Calculated properties

Mo(CO)4 adsorbed on Mo/Si-terminated tetragonal MoSi2(110)
functional: rev-vdW-DF2
remark: a ligand is bound by another atom than usual
longest Mo-O bond length within the adsorbate: 2.54 Å
longest C-O bond length within the adsorbate: 1.21 Å